TiO2 in P42/mnm, rutile-type structure, in shear on (010) along [001], other stresses relaxed | DFT-r2SCAN | length of the most stretched Ti–O bond at 0% shear strain: 1.981 Å | length of the most stretched Ti–O bond at 1.4% shear strain: 1.981 Å
monoclinic zirconium dioxide in P21/c, O-site Cl neighboring O-site N, charge -1, spin 1/2, on the O site with 4 Zr at a mean 2.21 Å and the O site with 3 Zr at a mean 2.09 Å, about C1 symmetry, nucleus: Zr with 7 O at 2.06 to 2.30 Å, 5.56 Å from the atom with the most spin | DFT-HSE06 (remark: not checked against measurements) | ⁹¹Zr quadrupole coupling constant C_Q: -25.6 MHz | nuclear quadrupole coupling asymmetry η: 0.35
MgO in Fm-3m, Sc on Mg's site next to Ti on Mg's site, charge 0, spin 3/2, about C2v symmetry, nucleus: O with 5 Mg at 2.03 to 2.11 Å and 1 Ti at 2.21 Å, 2.21 Å from the atom with the most spin, mean of 2 alike | r2SCAN on HSE06 geometries | electric quadrupole interaction constant eQV_zz/h of O-17: -0.23 MHz | Voronoi atomic spin population ρ: 0.060 electrons
N at the Σ5 (001) twist boundary in face-centred cubic Rh, optimal segregation site, A = 0.72 nm² per solute atom | DFT-r2SCAN | Voronoi volume of the N solute: 10.7 Å3
Cl loss from adsorbed CoCl2 to give CoCl* and Cl* on the Co/Si termination of CoSi(100) after preadsorption of 15.4 H atoms nm⁻², 1.17 nm² surface supercell | harmonic transition-state theory on rev-vdW-DF2 (remark: this method missed its lab check on clean surfaces' barriers; the barrier may be too high, as the path starts above the reactants' lowest state) | log10(k_1/s⁻¹), forward step, T = 200 °C: 3.0 | log10(k_1/s⁻¹), forward step, T = 300 °C: 4.8 | log10(k_1/s⁻¹), forward step, T = 400 °C: 6.0 | log10 of the unblocked reaction probability per gas-surface encounter at 300 °C (no blocking by the layer): 0.0
cubic diamond (carbon), substitutional Zn, overall spin moment 3 μB when the defect charge is +1, 2 μB when it is 0 | DFT-r2SCAN (remark: the spin is unsure; the carrier changes its orbital on the way; from an extrapolated curve; such barriers missed their lab check, and real ones can be far lower) | classical activation energy for hole capture at charge 0, from the CC diagram: 0.22 eV
capacitor at V = 0 (film: wurtzite Al0.67Sc0.33N (0001), both electrodes: TiN (111) with Ti termination), 8 cation planes thick, ordered alloy with zigzag chains of the rarer cation, rock-salt TiN strained to fit the film, abrupt single-domain model, with Hf in place of all the outermost cations at its top interface, polarized away from the top interface | LDA on r2SCAN+rVV10 geometries (remark: the same calculation in HSE06 missed its lab check; the electrode is strained by up to 5.6%) | Schottky barrier for electrons Φ_Bn (P away from the contact): 0.52 eV | φ_Bn at the interface where P points from the film into the electrode: 1.49 eV | hole injection barrier at the electrode from which the polarization points away: 2.37 eV | hole SBH at the interface on the head side of the polarization vector: 1.40 eV
amorphous SiO2 with 4.1 OH per nm², reaction O-H* + SiMe(NMe2)3 → O-SiMe(NMe2)2* + HNMe2 (first ligand exchange), 1.45 nm² cell | HSE06-D3(BJ)//r2SCAN+rVV10 (remark: one patch of a glass that a learned potential made) | lowest unoccupied energy level of the product slab with respect to vacuum, without any gaseous by-product: -1.26 eV
β-Si3N4(0001) (NH2: 6.0 nm⁻², NH: 6.0 nm⁻²), band of the N-N stretch of NH2 bonded to N (one mode per cell) at the reacting site after the step N-MoF5* + N2H4 → N-MoF4(NHNH2)* + HF (earlier: MoF6 binds at N-H and loses F as HF; one surface proton had also moved), 1.5 nm² supercell | rev-vdW-DF2 (remark: the product may have lower forms) | avg. bond length (stretching bonds): 1.382 Å
antipolar Pbca phase of Hf0.5Zr0.5O2, film constrained in plane to the (011) net of the polar phase, biaxially strained by +1%, own lowest-energy orientation, alloy modeled by one Hf16Zr16O64 SQS | DFT (LDA) (remark: not checked against measurements) | energy relative to the polar orthorhombic Pca2_1 film: -12.5 meV per formula unit
a single Zn adatom at a B step (with a triangular microfacet) of Ir(111) | r2SCAN+rVV10 (remark: this method missed its lab check on barriers) | hopping barrier for interlayer transport down the step, measured from the upper-edge site: 0.233 eV
amorphous In-Zn oxide (In:Zn = 1:1), Zn atom (neighbours O at 1.82, 1.90 and 1.93 Å; nearest metal In at 3.02 Å; 2.03 Å from the defect) at an O vacancy (charge +2; the missing O was bonded to 1 In and 2 Zn; nearest metals Zn at 2.0 Å, In at 2.1 Å, Zn at 2.4 Å, Zn at 3.4 Å and Zn at 3.4 Å) | LAK on r2SCAN geometries (remark: such values missed their lab check; a learned potential made the glass; includes a lasting rearrangement of the glass) | zinc-67 quadrupolar coupling C_Q: 55.9 MHz | asymmetry parameter of the nuclear quadrupole interaction: 0.47